Simulation summary

With r2SCAN+rVV10, we obtain for triclinic C₇H₈BrNO in P-1 a nitrogen 2p occupation number per atom of 3.6, a N 2p-band center vs. VBM (occupied states) of -4.25 eV, a bromine 4p occupation number per atom of 5.0 and a Br 4p-band center vs. VBM (occupied states) of -2.42 eV.
Calculations on trigonal KPbCrCl₆ in P312 with r2SCAN+U+rVV10 yield a potassium 3p occupation number per atom of 6.0, a K 3p-band center vs. VBM (occupied states) of -11.84 eV, a lead 6s occupation number per atom of 2.0, a Pb 6s-band center vs. VBM (occupied states) of -5.80 eV, a lead 6p occupation number per atom of 1.2 and a chromium 3d occupation number per atom of 4.4.
With r2SCAN+rVV10, we obtain for orthorhombic PtIn₁₀Se₁₀ in Pbam a platinum 5d occupation number per atom of 8.9, a mean energy of the filled platinum 5d states measured from the Fermi level of -3.13 eV, an indium 5s occupation number per atom of 1.2, a mean energy of the filled indium 5s states measured from the Fermi level of -4.85 eV, an indium 5p occupation number per atom of 1.6 and a selenium 4p occupation number per atom of 4.5.
Calculations on tetragonal ScMgSn₂ in P4/mmm with r²SCAN yield a scandium 3d occupation number per atom of 2.1, a mean energy of the filled scandium 3d states measured from the Fermi level of -1.94 eV, a tin 5s occupation number per atom of 1.6, a mean energy of the filled tin 5s states measured from the Fermi level of -7.59 eV, a tin 5p occupation number per atom of 3.1 and a mean energy of the filled tin 5p states measured from the Fermi level of -3.16 eV.